First-principles data

formula; space group; functional; energy of formation [eV/atom]
triclinic CsCuS₆; No. 2; r²SCAN+D3; -0.4